When an atomically thin sheet of BiSbSeTe$_{2}$ (uniaxial strain of +1.6% in the sheet plane, transverse to the shortest primitive vector) is calculated with PBEsol, the calculated direct band gap is 0.962 eV.